crystal	space group	system	functional	result
Sb2Se2S	R-3m, no. 166	carriers: electrons	HSE06	smallest principal electron effective mass (HSE06) 0.13 m_0; me* (HSE06, heaviest direction) 0.39 m_0; electron density-of-states effective mass (HSE06) 0.17 m_0; assured conduction-band density of states effective mass at the HSE06 level 0.17 m_0; electron complexity factor (HSE06) 1; assured n-type complexity factor calculated with the HSE06 hybrid functional 1
AgZn2InTe4	I-4, no. 82	carriers: electrons	HSE06	smallest principal electron effective mass (HSE06) 0.11 m_0; me* (HSE06, heaviest direction) 0.11 m_0; assured conduction-band density of states effective mass at the HSE06 level 0.10 m_0; electron complexity factor (HSE06) 0.9; assured n-type complexity factor calculated with the HSE06 hybrid functional 0.9; smallest HSE06 direct gap between the first and second conduction bands near the band edge 1.47 eV
Cu2ZnGeTeS3	P1, no. 1	carriers: electrons	HSE06	smallest principal electron effective mass (HSE06) 0.25 m_0; me* (HSE06, heaviest direction) 0.33 m_0; assured conduction-band density of states effective mass at the HSE06 level 0.20 m_0; electron complexity factor (HSE06) 1.2; assured n-type complexity factor calculated with the HSE06 hybrid functional 0.9; smallest HSE06 direct gap between the first and second conduction bands near the band edge 1.08 eV
AlSb	F-43m, no. 216	carriers: electrons	HSE06	smallest principal electron effective mass (HSE06) 0.35 m_0; me* (HSE06, heaviest direction) 0.35 m_0; assured conduction-band density of states effective mass at the HSE06 level 1.36 m_0; electron complexity factor (HSE06) 7.7; assured n-type complexity factor calculated with the HSE06 hybrid functional 7.7; smallest HSE06 direct gap between the first and second conduction bands near the band edge 0.22 eV